Computed values

pristine hexagonal La2O3(0001), surface O atom (bonded to 4 La; 1.0 Å below the adsorbate-free surface's top heavy atom) beside reacted Si2H6 (split into SiH3 (on O) and SiH3 (on La)), coverage 0.83 × 10¹⁴ cm⁻²; r2SCAN+rVV10 (remark: other products may be lower); shortest O–La bond: 2.34 Å; largest bond length d(O–La): 2.50 Å